DFT results

Formula & Symmetry & Case & Functional & Remark & Result \\
\hline
WMoS3Se & P3m1 & - & PBE0 & - & theoretical largest energy gap near the Fermi level 1.958 eV; theoretical gap between the highest occupied and lowest unoccupied levels 1.958 eV \\
rhombohedral FePtSi$_{4}$ & R$\bar{3}$m & - & DFT (PBE) & doubtful: it includes the strain energy of another functional's geometry & ΔE$_{f}$ -0.36 eV atom⁻¹ \\
Ge6SiC & P3m1 & (11-20) surface, 3.9 Å film & DFT (PBE) & - & surface energy γ 0.52 J/m^2 \\
FeNiB2 & Pmn21 & - & DFT (r2SCAN) & - & ΔE$_{f}$ -0.21 eV atom⁻¹ \\